Calculated properties

CaBe2N2 in Fddd by DFT-PBE -> formation energy per atom -1.01 eV atom⁻¹
zinc nitride (Zn3N2) in P6/mmm by DFT-r2SCAN -> formation energy per atom 0.32 eV atom⁻¹ [experiment: Zn3N2 (cubic, Ia-3): formation enthalpy = -23 kJ/mol]
HgPrTlTe3 in P63mc by r2SCAN+rVV10 -> formation energy per atom -0.86 eV atom⁻¹
BPH3F5 in P21/m by r2SCAN+D4 -> formation energy per atom -1.93 eV atom⁻¹
Sn2Rb in P63/mmc by DFT-r2SCAN -> formation energy per atom -0.23 eV atom⁻¹
Mo2W2N3F9 in P1 by r2SCAN+U -> formation energy per atom -1.99 eV atom⁻¹
hollandite titanium dioxide by DFT-HSE06 -> formation energy per atom -3.15 eV atom⁻¹ [experiment: TiO2 (rutile, P42/mnm): formation enthalpy = -219 kcal/mol (298 K)]
NiCdF5 in C2/c by DFT-HSE06 -> formation energy per atom -2.10 eV atom⁻¹